Computed values

Sn3Ge4C (P3m1) | GFN1-xTB (tight binding) (remark: without LO-TO splitting) | highest Γ-point phonon frequency: 672 cm-1
CdCuAgSiSe4 (I-4) | r²SCAN (remark: doubtful) | directionally averaged lattice thermal conductivity κL at room temperature: 1.210 W m⁻¹ K⁻¹ | basal-plane (⊥ c) lattice thermal conductivity at room temperature: 1.304 W m⁻¹ K⁻¹ | lattice contribution to the c-axis thermal conductivity at room temperature: 1.024 W m⁻¹ K⁻¹ | mean phonon thermal conductivity κph at room temperature, excluding phonon-isotope scattering: 1.218 W m⁻¹ K⁻¹